Calculated properties

r²SCAN predicts that LiHF2 [R-3m, no. 166] has a calculated lowest direct band-gap energy E_dir of 9.232 eV.
LAK predicts that CaMg2PBi [P3m1] (+1.2% biaxial strain in the (11-20) plane) has an electron effective mass m* of 0.39 m_0.
r²SCAN predicts that ordered Nb1.5Ta1.5Al [R32, no. 155] has a DOS near EF (about ±0.2 eV) of 1.307 states/eV per atom.
GGA-PBEsol predicts that Ge2COS [Cc] (remark: doubtful: it includes the strain energy of another functional's geometry) has a formation enthalpy of -0.2 eV atom⁻¹.